- Nb on W's site beside N on S's site in free-standing monolayer 2H-WS2: dielectric-dependent range-separated hybrid r²SCAN (remark: such values missed their lab check) (−/0) defect level above the top of the valence band 1.28 eV, (−/0) defect level below the bottom of the conduction band 1.65 eV, Fermi-level position of the 0/-1 charge-state transition, with the vacuum level as zero -5.15 eV, (2−/−) defect level above the top of the valence band 2.42 eV, (2−/−) defect level below the bottom of the conduction band 0.51 eV, Fermi-level position of the -1/-2 charge-state transition, with the vacuum level as zero -4.01 eV
- Al₇ScN₈ [Cm], Sn on the Al site, ordered alloy, Wyckoff position 2a, coordinated by 4 N at an average distance of 1.91 Å: HSE06 hybrid DFT (remark: the host's gap may be too narrow; this method missed its lab check) (−/+) defect level above the top of the valence band 4.18 eV, (−/+) defect level below the bottom of the conduction band 1.20 eV